Calculated properties

Q: What does r²SCAN give for cesium tetrafluoroantimonate(III) (No. 5)?
A: The Voigt–Reuss–Hill shear modulus is 5.53 GPa, the E_VRH is 15.01 GPa, the Hill-averaged Poisson ratio is 0.358, the isotropic aggregate V_P is 2.432 km/s and the S-wave velocity of the polycrystalline material is 1.144 km/s.